Simulation summary

short-circuited TiN(111)/Pca2_1-Hf₀.₅Zr₀.₅O₂(001)/TiN(111) heterostructure with each electrode terminated by its Ti plane, 8 cation planes thick, ordered alloy, rock-salt TiN strained to fit the film, abrupt single-domain model, polarization counted from cubic fluorite, with 1/6 O added for each outermost cation at its top interface, at the bottom electrode by PBEsol on r2SCAN+rVV10 geometries (remark: the same calculation in r2SCAN+rVV10 missed its lab check; sensitive to spin; includes any change in the interface's bonding) => n-type SBH difference between polarization states (away from minus toward the electrode) 0.47 eV
short-circuited TaN(111)/Pca2_1-Hf₀.₅Zr₀.₅O₂(001)/TaN(111) heterostructure with each electrode terminated by its Ta plane, 8 cation planes thick, ordered alloy, rock-salt TaN strained to fit the film, abrupt single-domain model, polarization counted from cubic fluorite, with 1/2 H added for each outermost cation at its top interface, at the bottom electrode by spin-polarized r2SCAN+rVV10 on geometries relaxed without spin (remark: the same calculation in r2SCAN+rVV10 missed its lab check; an electrode reconstructed; includes any change in the interface's bonding) => n-type SBH difference between polarization states (away from minus toward the electrode) -0.81 eV
a shorted capacitor of polar (Pca21) Hf0.5Zr0.5O2 (001) between Mo(110) electrodes, 8 cation planes thick, ordered alloy, bcc Mo strained to fit the film, single domain, polarization counted from cubic fluorite, with Ge in place of all the outermost cations at its top interface, at the top electrode by LDA on r2SCAN+rVV10 geometries (remark: the same calculation in r2SCAN+rVV10 missed its lab check; an interface reacted; includes any change in the interface's bonding) => n-type SBH difference between polarization states (away from minus toward the electrode) 1.49 eV
TiN/AlN/TiN stack in short circuit ((0001)-oriented wurtzite film, Ti-terminated (111) electrodes), 8 cation planes thick, rock-salt TiN strained to fit the film, abrupt single-domain model, with 2/3 N added for each outermost cation at its top interface, at the top electrode by r2SCAN+rVV10 (remark: this method missed its lab check; an electrode reconstructed; includes any change in the interface's bonding) => n-type SBH difference between polarization states (away from minus toward the electrode) 0.19 eV, effective screening length 0.006 Å
tetragonal PbTiO₃(001) thin film (space group P4mm) with gold (001) top and bottom electrodes shorted together, 17 cation monolayers, TiO₂ terminal planes, fcc Au metal strained in-plane to the ferroelectric, atomically sharp single-domain model by PBEsol with a finer k-mesh on r2SCAN+rVV10 geometries (remark: the same calculation in r2SCAN+rVV10 missed its lab check; the electrode is strained by up to 5.7%; sensitive to the k-mesh; a band edge is near the Fermi level in r2SCAN+rVV10, so carriers may spill into the film; includes any change in the interface's bonding) => n-type SBH difference between polarization states (away from minus toward the electrode) 0.93 eV
TaN/Al₀.₈₆B₀.₁₄N/TaN stack in short circuit ((0001)-oriented wurtzite film, N-terminated (111) electrodes), 8 cation layers thick, ordered alloy with zigzag minority-cation chains, rock-salt TaN strained to match the film, single domain by TASK on r2SCAN+rVV10 geometries (remark: the same calculation in r2SCAN+rVV10 missed its lab check; an electrode reconstructed; an interface reacted; includes any change in the interface's bonding) => n-type SBH difference between polarization states (away from minus toward the electrode) -0.91 eV
short-circuited TiN(111)/Pca2_1-HfO₂(001)/TiN(111) heterostructure with each electrode terminated by its Ti plane, 8 cation planes thick, rock-salt TiN strained to fit the film, abrupt single-domain model, polarization counted from cubic fluorite, with 1 O added for each outermost cation at its top interface, at the bottom electrode by PBEsol with a finer k-mesh on r2SCAN+rVV10 geometries (remark: the same calculation in r2SCAN+rVV10 missed its lab check; includes any change in the interface's bonding) => n-type SBH difference between polarization states (away from minus toward the electrode) -0.18 eV